Calculated properties

clean β-Ga2O3(010) surface, Si atom (in H8NSi3; bonded to 3 H and N; Si-N 1.78 Å) of reacted trisilylamine (split into H8NSi3 (on Ga and O) and H (on Ga)), adsorbed at an areal density of 0.73/nm² by r2SCAN+rVV10 (remark: the surface is metastable, as it has a lower form; other products may be lower) => smallest bond length d(Si–H) 1.47 Å, maximum bond distance r_max(Si–H) 1.50 Å, height z (z = 0 at the top heavy atom of the adsorbate-free surface) 2.2 Å
bare cubic TaN(100), distorted, reaction BH3 → BH2* + H* (dissociative adsorption), periodic surface cell, 1.54 nm² by transition-state theory on rev-vdW-DF2//r2SCAN+rVV10 (remark: r2SCAN+rVV10 missed its lab check on barriers; its electronic state is in doubt; the ideal slab's distortion is peculiar to this cell) => common logarithm of the rate constant in s⁻¹ for the adsorbed reactant to cross the barrier at 100 °C 3.2, common logarithm of the rate constant in s⁻¹ for the adsorbed reactant to cross the barrier at 200 °C 5.4, common logarithm of the rate constant in s⁻¹ for the adsorbed reactant to cross the barrier at 300 °C 6.9, common logarithm of the rate constant in s⁻¹ for the adsorbed reactant to cross the barrier at 400 °C 7.9